An O atom (bonded to 2 In and 2 Ga; 3.13 Å from the defect) at interstitial H (charge -1; as H on metal; nearest metals In at 1.8 Å, In at 2.1 Å, Ga at 3.3 Å, Zn at 3.4 Å and In at 3.6 Å) in amorphous In-Ga-Zn oxide (In:Ga:Zn = 2:2:1) was studied in LAK on r2SCAN geometries (remark: such values missed their lab check; a learned potential made the glass; usually not the lowest form at this charge), where its ¹⁷O NMR quadrupolar coupling parameter C_Q equals -2.99 MHz.
Within B3LYP-D4/C-PCM, the aqueous cleavage of the Zr-O bond of Zr(OH)3-OZr(OH)3 (a cluster model of ZrO2) by acid hydrolysis with H3O⁺ (3 further explicit waters, etchant at 1 mol/L, hydrolysis) (remark: this method missed its lab check; the metal has fewer neighbors than in many solids, so may react far more easily than its film; the metal may hold too few waters; ωB97M-V's barriers on metals are below measured ones; forms with a further bridge, which can be much lower, were left out) is found to have a free energy difference at 25 °C between the two points that fix the ωB97M-V barrier (upper minus lower) of 54.2 kJ mol⁻¹.